Computed values

(310) Zr<sub>4</sub>As<sub>3</sub> surface (space group I-43d, cubic); r²SCAN; surface formation energy 1.4 J/m²
(201) EuAg<sub>3</sub>MgIr<sub>3</sub>(SO<sub>4</sub>)<sub>8</sub> surface (space group C2/m, monoclinic); r²SCAN; surface formation energy 0.6 J/m²
TiFeIr<sub>2</sub> (space group Fm-3m, cubic); r²SCAN; max. atomic moment 3.35 μ_B; magnetization 0.88 T; unsigned degree of spin polarisation at E<sub>F</sub> 58 %
PbWTe3 (space group P-1); r2SCAN+rVV10; volume per atom 30 Å³ per atom
Sc<sub>2</sub>SbSe (space group R-3m, rhombohedral); r²SCAN; volume per atom 23 Å³ per atom
Ca2P2O7·H2O (space group P21/c); r²SCAN; magnetic moment per atom 0.0 μ_B/atom
BaPt<sub>4</sub>CdB<sub>2</sub> (space group I-42m, tetragonal); GGA-PBEsol; ΔE<sub>f</sub> -0.5 eV per atom
(001) LaCuSb<sub>2</sub> surface (space group P4/nmm, tetragonal); r²SCAN; E<sub>vac</sub> − E<sub>F</sub> 5.1 eV
SnGe4Si3 (space group I-42m); HSE; calculated smallest direct band-gap energy E<sub>g</sub>,dir 1.06 eV; calculated band-gap energy (incl. SOC) 0.89 eV
TaPd<sub>5</sub>Te (space group P4/mmm, tetragonal); GGA-PBEsol; ΔE<sub>f</sub> -0.4 eV per atom
(213) CsAg<sub>7</sub>Bi<sub>8</sub>F<sub>32</sub> surface (space group I4/mmm, tetragonal); GGA-PBEsol (remark: perhaps lowered by a distortion); surface formation energy 0.3 J/m²
Sr<sub>2</sub>Hf<sub>2</sub>Ta<sub>4</sub>N<sub>9</sub> (space group C2/m, monoclinic); r²SCAN; magnetic moment per atom 0.0 μ_B/atom
Mn<sub>4</sub>GeSi (space group P4mm, tetragonal); r²SCAN; magnetic moment per atom 0.0 μ_B/atom
(103) PbHg<sub>10</sub>Ge<sub>4</sub>Te<sub>20</sub> surface (space group I-4, tetragonal); r²SCAN (remark: perhaps lowered by a distortion); surface formation energy 0.3 J/m²
Ca<sub>2</sub>Y<sub>2</sub>Mn<sub>2</sub>O<sub>9</sub> (space group P321, trigonal); HSE; calculated smallest direct band-gap energy E<sub>g</sub>,dir 3.91 eV; mass per unit volume 4.73 g/cm³; decomposition energy ΔE<sub>d</sub> (compound minus competing phases) 84 meV atom⁻¹
(10-14) Cr<sub>3</sub>N<sub>4</sub> surface (space group P-6m2, hexagonal); r²SCAN; surface formation energy 1.8 J/m²